r2SCAN gives Co2Si2TiV (#31) (remark: doubtful: it includes the strain energy of another functional's geometry) a formation enthalpy of -0.65 eV per atom.
PBEsol gives the (010) face of AsGaInP (#8) (6.1 Å film) an ionization potential of 5.14 eV.
PET-OMat-S (machine-learned potential) predicts that the (110) face of tetragonal silver thiogallate (6.1 Å film) has a specific surface energy of 0.35 J/m².
r2SCAN+D4 gives the (11-20) surface of In2PAs (R3m) (10.6 Å film) an ionization potential of 5.24 eV.
MACE-MPA-0 (machine-learned potential) predicts that CN2Nb2Ti (#107) has an elastic constant C44 of 107.2 GPa.
LDA gives the (110) face of CaBrCl (calcium bromide chloride) (#10) (10.6 Å film) an electron affinity χ of 2.47 eV.
PBEsol gives the (110) face of HfN2Zr (#123) (9.0 Å film) a mean nearest-neighbour (NN) spacing of 2.199 angstrom, a vertical distance between the film's topmost and bottommost nuclei of 6.942 angstrom and a closest atom–atom distance of 2.122 angstrom.
r2SCAN predicts that TiP-type HfP (P63/mmc) has an electronic DOS in a window of about ±0.2 eV centered on the Fermi energy of 0.255 states/eV per atom.
SevenNet-l3i5 (machine-learned potential) predicts that mercury incorporated on the aluminum sublattice (Hg_Al) in AlGaInP3 (#156) (1 in 4) has a substitution energy of 1.80 eV.
AM05 gives tetra-auricupride (AuCu) an electronic DOS in a window of about ±0.4 eV centered on the Fermi energy of 0.299 states/eV per atom.
r2SCAN predicts that C4Si3Ta (#156) has an electronic DOS in a window of about ±0.4 eV centered on the Fermi energy of 0.241 states/eV per atom.
PBEsol predicts that a (0001) film of Fe (about 10 Å thick, with Ni for the outermost Fe) (remark: doubtful) has a mean nearest-neighbour (NN) spacing of 2.403 angstrom, a thickness excluding van der Waals radii of 7.828 angstrom and a nearest-neighbour distance from a substitution site to the rest of the slab of 2.426 angstrom.